Sr2Ir3InGa4 (space group P-4m2, no. 115), recoil-free γ-ray resonance absorption by iridium-193 by r²SCAN -> mean IS (vs. metallic Ir) 0.66 mm/s
FeRuIr3 (space group C2/m, no. 12), recoil-free γ-ray resonance absorption by iridium-193 by r²SCAN -> mean IS (vs. metallic Ir) 0.44 mm/s
skutterudite Sn3Ir2S3, recoil-free γ-ray resonance absorption by iridium-193 by r²SCAN -> mean IS (vs. metallic Ir) -0.76 mm/s
SrIr3Si2 (space group Imma, no. 74), recoil-free γ-ray resonance absorption by iridium-193 by r²SCAN -> mean IS (vs. metallic Ir) -0.34 mm/s
Zr2Ni3Ir3 (space group Pmmm), 193Ir Mössbauer spectrum by r²SCAN -> mean IS (vs. metallic Ir) 0.96 mm/s
Mg4Ir3Cu (space group I4/mmm), 193Ir Mössbauer spectrum by r²SCAN -> mean IS (vs. metallic Ir) -0.16 mm/s
Y2MgIr4Si3 (space group P-4m2), 193Ir Mössbauer spectrum by r²SCAN -> mean IS (vs. metallic Ir) 0.79 mm/s
Ca2FeIr3Ge4 (space group P-4m2), 193Ir Mössbauer spectrum by r²SCAN -> mean IS (vs. metallic Ir) 0.58 mm/s
La2Ir3PdAl4 (space group P-4m2, no. 115), recoil-free γ-ray resonance absorption by iridium-193 by r²SCAN -> mean IS (vs. metallic Ir) 1.30 mm/s
Ti6TaIr5 (space group Cmmm), 193Ir Mössbauer spectrum by r²SCAN -> mean IS (vs. metallic Ir) 1.37 mm/s
BiGaIr2S6 (space group P21/m), 193Ir Mössbauer spectrum by r²SCAN -> mean IS (vs. metallic Ir) -0.79 mm/s
Ir4Ga8B (space group I41/acd, no. 142), recoil-free γ-ray resonance absorption by iridium-193 by r²SCAN -> mean IS (vs. metallic Ir) -0.22 mm/s
Y2TiIr3Si4 (space group P-4m2), 193Ir Mössbauer spectrum by r²SCAN -> mean IS (vs. metallic Ir) 1.04 mm/s
CaIrBO5 (space group P-1, no. 2), recoil-free γ-ray resonance absorption by iridium-193 by r²SCAN -> mean IS (vs. metallic Ir) -0.28 mm/s
Y3ZrIr4 (space group P4/mmm, no. 123), recoil-free γ-ray resonance absorption by iridium-193 by r²SCAN -> mean IS (vs. metallic Ir) 1.38 mm/s
TiRuIr6 (space group P4/mmm, no. 123), recoil-free γ-ray resonance absorption by iridium-193 by r²SCAN -> mean IS (vs. metallic Ir) 0.54 mm/s